DFT results

transition-state theory on r2SCAN+rVV10 run on amorphous HfO2 with 6.7 OH/nm², reaction [C4H9S]* + Y(MeCp)3 → MeCp* + [C4H9S]Y(MeCp)2 (Y(MeCp)3 = tris(methylcyclopentadienyl)yttrium) at a full inhibitor layer of butanethiol (bound by BuSH + OH* → C4H9S* + H2O; 3.3 per nm²), at a gas pressure of 10 Pa, in a 1.19 nm² simulation cell (remark: not checked against measurements; from a constrained structure, not a true saddle; one patch of a glass that a learned potential made; with estimated vibrations) finished: log10 of the reactive uptake coefficient at 250 °C = -10.8
r2SCAN+rVV10 run on bare (100) face of TiN, reaction [C4H9S]* + MoO2(acac)2 → acac* + [C4H9S]MoO2(acac) (MoO2(acac)2 = bis(acetylacetonato)dioxomolybdenum) at a full inhibitor layer of butanethiol (bound by BuSH → C4H9S* + ½ H2; 5.6 per nm²), in-plane cell area 1.78 nm² (remark: not checked against measurements; from a constrained structure, not a true saddle; its electronic state is in doubt; the reference layer relaxed to a lower form) finished: ETS relative to the separated reactants = 5.71 eV, activation barrier relative to the adsorbed state = 6.33 eV